Computed values

formula; system; theory; remark; anisotropic ¹⁸⁷Re hyperfine constant b (A∥ = a + 2b) [MHz]
hexagonal GaN; Re incorporated on the Ga sublattice (Re_Ga), charge +1, spin 1/2, about Cs symmetry, nucleus: Re with 4 N at 1.93 to 2.04 Å, part of the defect and with the most spin; r²SCAN on HSE06 geometries; "transition-metal guests' couplings missed their lab check; the orbital term is left out, and may be large"; -177